Crystal; Space group; Case; Method; Remark; Calculated band-gap energy [eV]
Au₅Cu; #65; (100) surface, 9.8 Å film; r2SCAN+D3(BJ)-ATM; -; 0.00
CaScTaIr₂; -; (100)-oriented film, about 9 Å thick; r2SCAN; -; 0.00
Mg3MnO4; I4/mmm; (100) surface, 10.6 Å film; r2SCAN; not the ground state; 0.39
Ba₂PdTe; #74; -; vdW-DF-cx; -; 0.65
PbClBr; Pnma; (010) surface, 9.1 Å film; PBEsol; -; 3.18
Rh₅Zn₄Si; #123; (110) surface, 4.2 Å film; rev-vdW-DF2; -; 0.00
Ti₄Al₃; #176; (0001) surface, 4.5 Å film; HSE06; -; 0.00
HfAlC2; P4/mmm; (110) surface, 6.8 Å film; HISS; -; 0.00
Ag₄Zn₅Al; #123; (110) surface, 3.9 Å film; HISS; -; 0.00
KYSiSe4; P21; -; HSE06; -; 3.25
WRhNi₆; #139; (100) surface, 9.1 Å film; HISS; -; 0.00
Mo₃Co₃Al₂; #155; -; HSE12s; -; 0.00
HfRhAs; #62; (001) surface, 11.3 Å film; HSE06; -; 0.00
Hf4ZrC5; I4/mmm; -; HSE12s; -; 0.00
CuAsSe; #62; (100) surface, 11.6 Å film; optB88-vdW; -; 0.00
IrRhPt₄Al₈; #10; -; HSE06; -; 0.00
Sc2CuGa2; C2/m; -; PBEsol; -; 0.00
Fe₄NiAl₅; #123; -; HSE06; -; 0.00
Ti₅Mo; #2; (110) surface, 10.5 Å film; r2SCAN; -; 0.00
In₃Se; #166; (101̄0) surface, 5.7 Å film; HISS; -; 0.00
TiSn4S5Se5; Cm; sheet, 1 layer; r2SCAN+D3(BJ); -; 0.52
AgZnGaSe₃; #8; (010) surface, 4.0 Å film; HSE06; -; 2.87
ZrSnO₄; #15; -; HSE06; -; 5.18
AuBi₂As; -; (112̄0)-oriented film, about 10 Å thick (on the ordered crystal's own axes), with Ni for the outermost Au; LDA; -; 0.00
Ba₂YO₃F; #129; (100) surface, 6.5 Å film; r2SCAN; -; 2.74
Y₃MnAl₃SiGe; #174; -; LDA; -; 0.00
Cu2InSn; Pmmn; -; HSE06; -; 0.00
Hf2ZnN; Cmcm; -; HSE06; -; 0.00
Sc3Pd2Al3Si; P-62m; (10-10) surface, 18.4 Å film; r2SCAN; -; 0.00
FeCo₅; #123; (110) surface, 6.9 Å film; r2SCAN; -; 0.00
Zr₂W₂C₃; #166; (112̄0) surface, 4.7 Å film; PBEsol; -; 0.00
BaSnS₃; #62; -; HSEsol; -; 1.62